| Crystal | Symmetry | System | Method | Remark | Result |
|---|---|---|---|---|---|
| W | - | Ag at infinite dilution | r²SCAN | it replaces W | enthalpy of dissolution of the solute from its elemental form 2.67 eV; enthalpy of dissolution per solute atom at saturation 2.67 eV; volume change ΔV 1.0 Å³ per solute atom; maximum binding energy between the solute and a neighbouring vacancy 0.63 eV |
| monoclinic Ti<sub>2</sub>GeSi | P2<sub>1</sub>/m | Y at infinite dilution | r²SCAN | it replaces Ti; with a chemical potential of -1.33 eV for the replaced atom | enthalpy of dissolution of the solute from its elemental form -0.56 eV |
| orthorhombic ZrPtSi | Pnma | P at infinite dilution | r²SCAN | it replaces Si; with a chemical potential of -1.29 eV for the replaced atom | enthalpy of dissolution of the solute from its elemental form -1.27 eV |
| perovskite SrIrO<sub>3</sub> | Pnma | Bi at infinite dilution | r²SCAN | it replaces Sr; with a chemical potential of -4.9 eV for the replaced atom | enthalpy of dissolution of the solute from its elemental form -0.58 eV |
| orthorhombic LaIrIn<sub>2</sub> | Cmcm | Sn at infinite dilution | r²SCAN | it replaces In; with a chemical potential of -0.48 eV for the replaced atom | enthalpy of dissolution of the solute from its elemental form -0.45 eV |
| orthorhombic Co<sub>2</sub>N | Pnnm | Si at infinite dilution | r²SCAN | it replaces Co; with a chemical potential of 0.0 eV for the replaced atom | enthalpy of dissolution of the solute from its elemental form 0.07 eV |
| white tin (Sn) | - | Ge at infinite dilution | r²SCAN | it replaces Sn | enthalpy of dissolution of the solute from its elemental form 0.49 eV; volume change ΔV -8.7 Å³ per solute atom; maximum binding energy between the solute and a neighbouring vacancy 0.03 eV |
| cubic Ti<sub>3</sub>Sb | - | Cu at infinite dilution | r²SCAN | it replaces Sb; with a chemical potential of -1.78 eV for the replaced atom | enthalpy of dissolution of the solute from its elemental form 0.30 eV |
| orthorhombic CoPd | Cmcm | Si at infinite dilution | r²SCAN | it replaces Co; with a chemical potential of 0.0 eV for the replaced atom | enthalpy of dissolution of the solute from its elemental form -1.14 eV |
| tetragonal YSi<sub>2</sub> | - | Al at infinite dilution | r²SCAN | it replaces Si; with a chemical potential of 0.0 eV for the replaced atom | enthalpy of dissolution of the solute from its elemental form -0.18 eV |
| orthorhombic Y<sub>3</sub>Pd<sub>2</sub>Si<sub>3</sub> | Cmcm | In at infinite dilution | r²SCAN | it replaces Si; with a chemical potential of -1.31 eV for the replaced atom | enthalpy of dissolution of the solute from its elemental form -0.39 eV |
| hexagonal Mn<sub>3</sub>Ge | - | Hf at infinite dilution | r²SCAN | it replaces Mn; with a chemical potential of -0.05 eV for the replaced atom | enthalpy of dissolution of the solute from its elemental form -0.06 eV |